First-principles data

Q: What does PBEsol+SOC give for Mn6SSe2Te3 (Pm, #6) (remark: not the ground state)?
A: The magnetic moment per atom is 2.47 μ_B/atom.

Task: estimate the HSEsol result for CuGdOSe (P4/nmm, #129) (+2.25% axial strain in the [100] direction).
Answer: magnetic moment per atom 1.75 μ_B/atom

Task: estimate the TM result for CuSiO3 (Pmma, #51) (remark: not the ground state).
Answer: magnetic moment per atom 0.20 μ_B/atom

Task: estimate the r2SCAN+rVV10 result for MnRhCaSi2 (I-4m2, #119).
Answer: magnetic moment per atom 0.55 μ_B/atom

Task: estimate the r2SCANh result for IrLa6O12 (R-3, #148) (+2.4% axial strain in the [0001] direction).
Answer: magnetic moment per atom 0.16 μ_B/atom

Task: estimate the DFT (LDA) result for MnIn4 (Im-3m).
Answer: magnetic moment per atom 0.00 μ_B/atom

Q: What does hybrid DFT (HSE06) give for CaMnCl6 (C2)?
A: The magnetic moment per atom is 0.38 μ_B/atom.

Q: What does mBEEF give for ZnRhF6 (R-3)?
A: The magnetic moment per atom is 0.12 μ_B/atom.

Task: estimate the hybrid DFT (HSE06) result for AlNiTa (P-6m2, #187) (same cell size and shape as TaNiGa).
Answer: magnetic moment per atom 0.14 μ_B/atom

Task: estimate the DFT (PBEsol) result for spinel V2MgO4 (Fd-3m, #227) (+3% isotropic strain within the (001) plane) (remark: not the ground state).
Answer: magnetic moment per atom 0.56 μ_B/atom

Task: estimate the r2SCAN+D3(BJ)+SOC result for 1T-VSe2 (P-3m1, #164) (+1.6% isotropic strain within the (0001) plane).
Answer: magnetic moment per atom 0.36 μ_B/atom

Q: What does HSEsol give for V2WTaS8 (Pmm2, #25) (+0.8% isotropic strain within the (010) plane)?
A: The magnetic moment per atom is 0.24 μ_B/atom.